Calculated properties

Formula, Symmetry, System, Theory, Remark, Result
tantalum, #229, diffusion of interstitial Co, r2SCAN meta-GGA, not checked against measurements, solution energy at the highest saddle (against bulk Co) 2.60 eV
molybdenum disilicide, #139, diffusion of interstitial Al, PBEsol on r2SCAN geometries, not checked against measurements; may not be converged with the cell's size, solution energy at the highest saddle (against bulk Al) 6.04 eV